Compound, Symmetry, System, Functional, Remark, Surface formation energy [J/m²]
Ti4SiN2, Cmcm, (023) surface, GGA-PBEsol, -, 2.29
θ-Ni2Si, P63/mmc, "(0001) surface, no spin", r²SCAN, -, 1.93
HfTlTe2, "P-3m1, No. 164", (0001) surface plane, r²SCAN+rVV10, -, 0.38
Al2TeS2, I41md, (110) surface, r²SCAN, -, 0.55
Sn3Hf5, "P6_3/mcm, No. 193", (0001) surface plane, r²SCAN+rVV10, -, 1.86
GaZrHf2C, "Cmcm, No. 63", (023) surface plane, r²SCAN, -, 2.15
Ag2Se, "Pnma, No. 62", (001) surface plane, r²SCAN+rVV10, perhaps lowered by a distortion, 0.58
SnCu2Br6, "R-3, No. 148", (0001) surface plane, r²SCAN, -, 0.04
Hg2SiF5, "Cm, No. 8", (130) surface plane, r²SCAN+rVV10, -, 0.28
Cd2CaP2, "P-3m1, No. 164", (0001) surface plane, r²SCAN, -, 0.53
As2SeS2, "R-3m, No. 166", (11-23) surface plane, r²SCAN+rVV10, perhaps lowered by a distortion, 0.20
orthorhombic TeF6, -, (100) surface plane, r²SCAN+rVV10, -, 0.13
Fe3Zr, "Pm-3m, No. 221", (211) surface plane, r²SCAN, perhaps lowered by a distortion, 1.61
Ga2Ta, "I4_1/amd, No. 141", (118) surface plane, r²SCAN, -, 1.19
Na4GaAl2Ge3O12Br, Cc, (010) surface, r²SCAN, -, 0.94
CdCu2O4, "I4_1/amd, No. 141", (001) surface plane, r²SCAN+U, may be polar, 0.97